First-principles data

Compound & Symmetry & Theory & Remark & Result \\
\hline
Cl6 Er1 Pb1 Tl1 & P$\bar{3}$1c, No. 163 & HSE06 hybrid DFT & 4f levels left out & computed energy band gap 4.98 eV \\
ordered W$_{0.25}$Mo$_{0.75}$Cr & Pmmm, No. 47 & r2SCAN meta-GGA & - & real permittivity ε′ at 633 nm 5.7; Im(ε) at 633 nm 35 \\
Na3 Sb1 Sc2 Te6 & C2/m, No. 12 & r²SCAN+rVV10 & - & conduction-band effective mass at 14° from the normal to the (001) plane 1.2 m_0; electron effective mass along a direction 14° from [100] 1.7 m_0; effective electron mass in the b direction 2.4 m_0 \\
Ba1 Ca2 Zn1 & I4/mmm, No. 139 & r2SCAN meta-GGA & - & unscreened intraband plasma energy 2.36 eV; first (lowest) plasmon energy 8.45 eV; −Re(ε)/Im(ε) at a wavelength of 633 nm 1.3; opaque-surface solar absorptance α$_{sol}$ 35 %; daylight transmittance of a 10 nm film 55 %; spectral extent of optical hyperbolicity 0.00 eV \\